First-principles data

crystal, symmetry, method, highest LO frequency of the IR-active modes [cm^-1]
Bi₂Cu₂O₂TeS, "P4mm, No. 99", DFT-r2SCAN, 483
Tl₂Sn₂S₃, "C2/c, No. 15", r2SCAN and r2SCAN+rVV10, 300
La₄Si₂O₇S₃, "I4₁/amd, No. 141", DFT-r2SCAN, 1020
Co2GeF8, P-1, r2SCAN+U and HSE06, 690